DFT results

Li(110) on LaScO3(001) (orthorhombic perovskite structure)
functional: r2SCAN+rVV10 with HSE06 band edges
Schottky barrier to the conduction band: 1.29 eV

Cmc21 WP2(010) on Pa-3 MgSe2(100)
functional: r2SCAN+rVV10 with HSE06 band edges
remark: this method failed a lab check: a barrier's change between two metals on one substrate
Schottky barrier to the conduction band: 1.77 eV
Schottky barrier to the valence band: 0.89 eV

Lu5Si3 on Si(001), with segregated H
functional: r2SCAN with HSE06 band edges
remark: this method failed its lab check
Schottky barrier to the conduction band: 0.21 eV
Schottky barrier to the valence band: 0.91 eV

erbium arsenide/α-Ga2O3(0001) stack
functional: r2SCAN with HSE06 band edges
remark: this method failed its lab check; 4f levels left out
Schottky barrier to the conduction band: 0.88 eV
Schottky barrier to the valence band: 3.74 eV

P6/mmm TaB2(10-12) on C2221 Y3TaO7(110)
functional: r2SCAN+rVV10 with HSE06 band edges
remark: this method failed a lab check: a barrier's change between two metals on one substrate
Schottky barrier to the conduction band: 1.42 eV
Schottky barrier to the valence band: 3.64 eV

cubic indium phosphide (100) with a cubic NdCd(100) overlayer
functional: r2SCAN+rVV10 with HSE06 band edges
remark: this method failed a lab check: a barrier's change between two metals on one substrate; 4f levels left out
Schottky barrier to the conduction band: 0.26 eV
Schottky barrier to the valence band: 1.12 eV

Ge in place of Ga at the interface of Pt(110) on β-Ga2O3(100), 1.89×10¹⁴ per cm²
functional: r2SCAN
remark: a lone dopant may differ; an idealized interface; this method failed its lab check on Si and Ge
electron SBH: 0.44 eV
valence-band Schottky barrier: 2.58 eV

molybdenum(110)/magnesium tungstate (−111)
functional: r2SCAN+rVV10 with HSE06 band edges
Schottky barrier to the conduction band: 0.99 eV

In(101) on B2O3(01−11) (trigonal boria structure)
functional: r2SCAN+rVV10 with HSE06 band edges
Schottky barrier to the conduction band: 2.60 eV

cubic silver molybdate (110) with a cubic neodymium monotelluride (100) overlayer
functional: r2SCAN+rVV10 with HSE06 band edges
remark: this method failed a lab check: a barrier's change between two metals on one substrate; 4f levels left out
Schottky barrier to the conduction band: 0.94 eV
Schottky barrier to the valence band: 2.55 eV

orthorhombic Ca2Ga2O5(010) with a cubic HfW2(110) overlayer
functional: r2SCAN+rVV10 with HSE06 band edges
remark: this method failed a lab check: a barrier's change between two metals on one substrate
Schottky barrier to the conduction band: 0.56 eV
Schottky barrier to the valence band: 3.45 eV

NbZn3/4H-SiC(000-1) stack
functional: r2SCAN with HSE06 band edges
remark: this method failed its lab check
Schottky barrier to the conduction band: 1.89 eV
Schottky barrier to the valence band: 1.25 eV